* GaAs, gallium antisite on the arsenic site neighboring oxygen incorporated on the arsenic sublattice (Ga$_{As}$–O$_{As}$), charge +1, C1 symmetry: HSE06 at r2SCAN's lattice (remark: the ground state's spin is unsure; the cell may be too small) mean O–Ga distance over 3 neighbors of the defect O atom in a 64-site cell with one k-point 1.985 Å